bare molybdenum(110), reaction [C5H7O2]* + Mo(cht)(CO)3 → [C5H7O2]Mo(cht)(CO)2* + CO (Mo(cht)(CO)3 = tricarbonyl(cycloheptatriene)molybdenum) at a full inhibitor layer of acetylacetone (enol) (bound by Hacac → C5H7O2* + ½ H2; 3.3 per nm²), lateral cell area: 1.54 nm² by rev-vdW-DF2//r²SCAN+rVV10 (remark: not checked against measurements; an unconfirmed saddle) => E$_{TS}$ relative to the separated reactants 1.68 eV, surface reaction barrier starting from the adsorbed state 2.26 eV
amorphous Ta$_2$O$_5$ surface bearing 4.7 OH groups per nm², reaction O-H* + Ru(EtCp)2 → O-Ru(EtCp)* + EtCpH (Ru(EtCp)2 = bis(ethylcyclopentadienyl)ruthenium) at a full inhibitor layer of bis(dimethylamino)dimethylsilane (bound by SiMe2(NMe2)2 + H* → SiC4H12N* + C2H7N; 3.1 per nm²), lateral cell area: 1.27 nm² by HSE06-D3(BJ)//r²SCAN+rVV10 (remark: not checked against measurements; from a constrained structure, not a true saddle; one patch of a glass that a learned potential made; the slab has a lower form) => E$_{TS}$ relative to the separated reactants 6.01 eV, surface reaction barrier starting from the adsorbed state 6.67 eV, ΔE$_{TS}$ = E$_{TS}$(with inhibitor) − E$_{TS}$(without inhibitor), best site on each surface 5.91 eV
hydroxylated monoclinic ZrO2(-111), with 4.5 bridging OH per nm², reaction Hf(NO3)4 → Hf(NO3)3* + NO3*, 1.33 nm² cell by rev-vdW-DF2//r²SCAN+rVV10 (remark: r2SCAN+rVV10 missed its lab check on barriers; a higher saddle may lie on the way) => E$_{TS}$ relative to the separated reactants -2.36 eV
bare tantalum(110), reaction MoOCl4 → MoCl4* + O*, lateral cell area: 1.23 nm² by rev-vdW-DF2//r²SCAN+rVV10 (remark: r2SCAN+rVV10 missed its lab check on barriers; a higher saddle may lie on the way) => E$_{TS}$ relative to the separated reactants -7.37 eV, maximum activation energy from any minimum along the reaction path 0.36 eV
dried a-SiO$_2$ with strained, exposed Si sites and 1.4 free OH/nm², reaction SiMe3(NMe2) → SiMe3* + NMe2* (opening one of the surface's Si-O bonds; SiMe3(NMe2) = (dimethylamino)trimethylsilane), lateral cell area: 1.45 nm² by ωB97M-V//r²SCAN+rVV10 with a CCSD(T) cluster correction (remark: r2SCAN+rVV10 missed its lab check on barriers; a lower path may exist; an unconfirmed saddle; one patch of a glass that a learned potential made; the slab has a lower form) => E$_{TS}$ relative to the separated reactants -0.98 eV
a-Al$_2$O$_3$, reaction Al-O + H2 → Al-H + H-O of one molecule with one Al-O bond, mean from a sample of 3 typical bonds by r²SCAN+rVV10 (remark: barely checked against measurements; a learned potential made the glass; probably about 0.2 eV too low, to judge by coupled cluster on molecules; the search is unsure in glasses with a metal; many such bonds gave no path; at some sites the attacked bond doesn't fully break; at some sites a higher saddle may lie on the way) => barrier height ΔE‡ relative to the infinitely separated molecule and glass 2.72 eV
bare Ru(0001), reaction HfCp(NMe2)3 → C11H22HfN3* + H* (by C-H scission; HfCp(NMe2)3 = (cyclopentadienyl)tris(dimethylamido)hafnium) at a full inhibitor layer of trimethylamine (bound by NMe3 → C3H8N* + ½ H2; 3.2 per nm²), less one molecule per cell,, 1.57 nm² cell by r²SCAN+rVV10 (remark: not checked against measurements) => E$_{TS}$ relative to the separated reactants -0.55 eV, surface reaction barrier starting from the adsorbed state 0.53 eV, ΔE$_{TS}$ = E$_{TS}$(with inhibitor) − E$_{TS}$(without inhibitor), best site on each surface 2.51 eV, reaction energy from the separated reactants to the adsorbed products -1.24 eV
a-Si$_3$N$_4$ slab terminated by NH$_2$ (4.3 nm⁻²) and NH (4.3 nm⁻²), reaction N-H* + Ru(tmm)(CO)3 → N-Ru(CO)3(tmm·H)* (Ru(tmm)(CO)3 = tricarbonyl(trimethylenemethane)ruthenium) at a full inhibitor layer of benzotriazole (bound by benzotriazole + NH2* → C6H4N3* + NH3; 3.4 per nm²), less one molecule per cell,, lateral cell area: 1.16 nm² by rev-vdW-DF2//r²SCAN+rVV10 (remark: not checked against measurements; from a constrained structure, not a true saddle; its edge-sharing tetrahedra may be unusually reactive; one patch of a glass that a learned potential made; the slab has a lower form; the true top may be higher) => E$_{TS}$ relative to the separated reactants 0.83 eV, surface reaction barrier starting from the adsorbed state 1.44 eV, ΔE$_{TS}$ = E$_{TS}$(with inhibitor) − E$_{TS}$(without inhibitor), best site on each surface 0.44 eV
amorphous HfO2 with 6.7 OH per nm², reaction [C4H10O3P]H* + Hf(OtBu)4 → [C4H10O3P]Hf(OtBu)3* + tBuOH (Hf(OtBu)4 = tetrakis(tert-butoxo)hafnium) at a full inhibitor layer of butylphosphonic acid (bound by BuPO3H2 + OH* → PC4H10O3* + H2O; 3.3 per nm²), 1.19 nm² cell by optB88-vdW//r²SCAN+rVV10 (remark: not checked against measurements; one patch of a glass that a learned potential made) => E$_{TS}$ relative to the separated reactants -0.04 eV, reaction energy from the separated reactants to the adsorbed products -0.23 eV, overall energy change of reaction from isolated reactants to isolated products 0.29 eV
amorphous hydrogenated silicon carbide (a-SiC:H) containing 42 at.% hydrogen (Si$_{40}$C$_{44}$H$_{60}$ model), reaction Si-H + HCl → Si-Cl + H2 of one molecule with one Si-H bond, one representative 1.51 Å bond, attacked Si coordinated by 1 H and 3 C, leaving H by 1 Si by PBE0-D3(BJ) on r²SCAN+rVV10 geometries (remark: barely checked against measurements; the glass is a bond-switching model; probably about 0.2 eV too low, to judge by coupled cluster on molecules) => barrier height ΔE‡ relative to the infinitely separated molecule and glass 1.57 eV, E$_{act}$ with respect to the molecule's most favorable state next to the bond 1.55 eV
hydroxylated wurtzite ZnO(0001) surface with a bridging OH density of 5.6 nm⁻², reaction O-H* + MoO2Cl2 → O-MoO2Cl* + HCl (first ligand exchange), 1.08 nm² slab cell by r²SCAN+rVV10 (remark: this method missed its lab check on barriers; a higher saddle may lie on the way; the polar slab has an unscreened field) => E$_{TS}$ relative to separated reactants -1.75 eV, reverse barrier height with respect to the products in their adsorbed state 0.19 eV
bare TiN(100), reaction [C2H3O2]* + Ru(chd)(CO)3 → [C2H3O2]Ru(chd)(CO)2* + CO (Ru(chd)(CO)3 = tricarbonyl(1,3-cyclohexadiene)ruthenium) at a full inhibitor layer of acetic acid (bound by AcOH → C2H3O2* + ½ H2; 5.6 per nm²), less one molecule per cell,, 1.78 nm² cell by optB88-vdW//r²SCAN+rVV10 (remark: not checked against measurements; from a constrained structure, not a true saddle; its electronic state is in doubt) => E$_{TS}$ relative to the separated reactants 1.98 eV, surface reaction barrier starting from the adsorbed state 3.38 eV
amorphous Al2SiO5, reaction Si-O + NH3 → Si-NH2 + H-O of one molecule with one Si-O bond, at one 1.57 Å bond picked as typical, with the attacked Si bonded to 4 O, and the leaving O to 1 Si and 1 Al at an angle of 162° to the bond by r²SCAN on r²SCAN+rVV10 geometries (remark: barely checked against measurements; a learned potential made the glass; other bonds change too; probably about 0.2 eV too low, to judge by coupled cluster on molecules; the search is unsure in glasses with a metal; the attacked bond doesn't fully break) => barrier height ΔE‡ relative to the infinitely separated molecule and glass 2.30 eV
OH-terminated wz-CoO(0001), 5.7 bridge-bonded OH per nm², a model for cobalt's native oxide, reaction BuSH → SBu* + H* (by S-H scission; BuSH = butanethiol), lateral cell area: 1.40 nm² by r²SCAN+rVV10 (remark: this method missed its lab check on barriers; a lower path may exist; an unconfirmed saddle) => E$_{TS}$ relative to the separated reactants -0.91 eV
native copper oxide modeled as Cu$_2$O(100) with 5.6 bridging OH nm⁻², reaction O-[C4H12NSi]* + Ru(EtCp)2 → O-Ru(EtCp)* + [C4H12NSi]EtCp (Ru(EtCp)2 = bis(ethylcyclopentadienyl)ruthenium) at a full inhibitor layer of bis(dimethylamino)dimethylsilane (bound by SiMe2(NMe2)2 + H* → SiC4H12N* + C2H7N; 1.4 per nm²), less one molecule per cell,, lateral cell area: 1.43 nm² by optB88-vdW//r²SCAN+rVV10 (remark: not checked against measurements; from a constrained structure, not a true saddle) => E$_{TS}$ relative to the separated reactants 3.35 eV, surface reaction barrier starting from the adsorbed state 4.79 eV
bare tungsten(110), reaction Hf(NMe2)4 → Hf(NMe2)3* + NMe2* (Hf(NMe2)4 = tetrakis(dimethylamido)hafnium) at a full inhibitor layer of trimethoxy(propyl)silane (bound by Si(nPr)(OMe)3 → SiC5H13O2* + CH2O* + ½ H2; 2.0 per nm²), lateral cell area: 1.48 nm² by rev-vdW-DF2//r²SCAN+rVV10 (remark: not checked against measurements; the inhibitors move aside, over an unknown barrier) => E$_{TS}$ relative to the separated reactants 1.14 eV, surface reaction barrier starting from the adsorbed state 1.87 eV, ΔE$_{TS}$ = E$_{TS}$(with inhibitor) − E$_{TS}$(without inhibitor), best site on each surface 4.14 eV, reaction energy from the separated reactants to the adsorbed products 0.27 eV
Si$_{22}$C$_{22}$O$_{33}$H$_{66}$ supercell representing low-k OSG (SiCOH) with one terminal methyl per Si, reaction Si-O + NH3 → Si-NH2 + H-O of one molecule with one Si-O bond, mean from a sample of 3 typical bonds by rev-vdW-DF2 on r²SCAN+rVV10 geometries (remark: barely checked against measurements; the glass is a bond-switching model; probably about 0.2 eV too low, to judge by coupled cluster on molecules) => barrier height ΔE‡ relative to the infinitely separated molecule and glass 1.45 eV, E$_{act}$ with respect to the molecule's most favorable state next to the bond 1.50 eV
bare copper(111), reaction [C4H9S]* + Zr(NMe2)4 → NMe2* + [C4H9S]Zr(NMe2)3* (Zr(NMe2)4 = tetrakis(dimethylamido)zirconium) at a full inhibitor layer of butanethiol (bound by BuSH → C4H9S* + ½ H2; 6.1 per nm²), lateral cell area: 1.48 nm² by rev-vdW-DF2//r²SCAN+rVV10 (remark: not checked against measurements; a higher saddle may lie on the way; a surface atom is drawn up, over an unknown barrier; an inhibitor lifts off the surface, over an unknown barrier; from a constrained structure, not a true saddle) => E$_{TS}$ relative to the separated reactants 2.20 eV, surface reaction barrier starting from the adsorbed state 2.63 eV
amorphous hydrogenated silicon carbonitride (a-SiCN:H) containing 39 at.% hydrogen (Si$_{36}$N$_{22}$C$_{28}$H$_{54}$ model), reaction Si-CH3 + HCl → Si-Cl + CH4 of one molecule with one Si-CH3 bond, at one representative 1.87 Å Si–C bond, attacked Si coordinated by 1 H and 3 C, leaving C by 3 H and 1 Si at 105°, 113° and 114° to that bond by PBE0-D3(BJ) on r²SCAN+rVV10 geometries (remark: barely checked against measurements; the glass is a bond-switching model; probably about 0.2 eV too low, to judge by coupled cluster on molecules; the highest of 2 saddles; a higher saddle may lie on the way) => barrier height ΔE‡ relative to the infinitely separated molecule and glass 1.08 eV, E$_{act}$ with respect to the molecule's most favorable state next to the bond 1.70 eV
bare platinum(111), reaction HfCl4 → HfCl3* + Cl* at a full inhibitor layer of butanethiol (bound by BuSH → C4H9S* + ½ H2; 5.4 per nm²), less one molecule per cell,, lateral cell area: 1.67 nm² by rev-vdW-DF2//r²SCAN+rVV10 (remark: not checked against measurements; the inhibitors move aside, over an unknown barrier; the top may be a constrained point on the way into the layer) => E$_{TS}$ relative to the separated reactants -0.35 eV, ΔE$_{TS}$ = E$_{TS}$(with inhibitor) − E$_{TS}$(without inhibitor), best site on each surface 0.86 eV
amorphous MgSiO3, reaction Si-O + HF → Si-F + H-O of one molecule with one Si-O bond, at one 1.61 Å bond picked as typical, with the attacked Si bonded to 4 O, and the leaving O to 2 Si and 1 Mg at angles of 126° and 130° to the bond by r²SCAN+rVV10 (remark: barely checked against measurements; a learned potential made the glass; other bonds change too; probably about 0.2 eV too low, to judge by coupled cluster on molecules; the search is unsure in glasses with a metal; the attacked bond doesn't fully break; a higher saddle may lie on the way) => barrier height ΔE‡ relative to the infinitely separated molecule and glass 1.22 eV
Si(100)-(2×1) with H-Si-Si-H surface dimers (one H per dimer atom), reaction Si-H* + MoO2Cl2 → Si-MoO2Cl* + HCl at a full inhibitor layer of butylphosphonic acid (bound by BuPO3H2 + H* → PC4H10O3* + H2; 5.1 per nm²), less one molecule per cell,, lateral cell area: 1.18 nm² by optB88-vdW//r²SCAN+rVV10 (remark: not checked against measurements; a higher saddle may lie on the way; from a constrained structure, not a true saddle; the true top may be higher) => E$_{TS}$ relative to the separated reactants 2.02 eV, surface reaction barrier starting from the adsorbed state 3.00 eV, ΔE$_{TS}$ = E$_{TS}$(with inhibitor) − E$_{TS}$(without inhibitor), best site on each surface 1.45 eV
a-MgAl$_2$O$_4$, reaction Al-O + H2O → Al-OH + H-O of one molecule with one Al-O bond, one typical bond, r = 1.78 Å, θ(Al–O–Al) = 112°/117° to it, nearest neighbors of attacked Al: 4 O, of leaving O: 3 Al by r²SCAN+rVV10 (remark: barely checked against measurements; a learned potential made the glass; other bonds change too; probably about 0.2 eV too low, to judge by coupled cluster on molecules; the search is unsure in glasses with a metal; the attacked bond doesn't fully break; a higher saddle may lie on the way) => barrier height ΔE‡ relative to the infinitely separated molecule and glass 1.35 eV